DFT results

When a (100) film of Fe2Pt2Ni5 (around 12 Å in thickness, indices relative to the ordered structure's axes) is calculated with DFT-PBEsol, the work function is 5.08 eV.
When Sn2HgS3 in I4/mmm is calculated with DFT-r2SCAN, the density of states within about 0.2 eV of the Fermi level is 0.273 states/eV per atom.
We ran TM on ZrRhAs in P31m (remark: doubtful: the average over energy may be far from the value at the Fermi level itself, and can even change the other way) and found that its density of states within about 0.4 eV of the Fermi level is 0.549 states/eV per atom.
We ran PBEsol+DMFT on Fe_Ir in Ir2NiGa in Fm-3m (sublattice concentration 1/16) and found that its largest lasting moment of a d shell in the paramagnet is 2.361 μB and its largest instantaneous moment of a d shell is 2.637 μB.
We ran HISS on Y8CoIr3Pd2 in Pm and found that its calculated band gap is 0.00 eV.
We ran B3PW91 on P substituting for Se (site 3 of 3) in Hf3Sn2S7Se3 in P3m1 (1 in 9) (remark: doubtful: the k-mesh, or the interpolation on it, may be too coarse) and found that its net spin moment of the cell is 0.000 μB and its largest spin moment on one atom is 0.000 μB.
We ran TM on TaAl in P63/mmc and found that its density of states within about 0.2 eV of the Fermi level is 0.461 states/eV per atom and its mean Fermi velocity is 5.975 10⁵ m/s.
When CoPd2PtSe6 in R-3 is calculated with DFT-r2SCAN, the elastic Debye temperature is 231.4 K.